Task: estimate the SevenNet-l3i5 (machine-learned potential) result for IrPtAg2Al4 (P4mm).
Answer: average volume per atom 15.5 Å^3/atom

Task: estimate the DFT (r2SCAN) result for TaFe4Cd (F-43m).
Answer: average volume per atom 13.6 Å^3/atom

Q: What does DFT-PBEsol give for tungsten diarsenide (No. 140)?
A: The average volume per atom is 16.5 Å^3/atom.

Q: What does DFT (r2SCAN) give for Pb6Se5Te (No. 12) (at 2 gigapascals)?
A: The average volume per atom is 29.3 Å^3/atom.